Calculated properties

LC-ωPBE gives AgGaTeSe (I212121) an alloy formation enthalpy from the P4̄m2 parent compounds AgGaTe₂ and AgGaSe₂ of 8.233 meV per atom.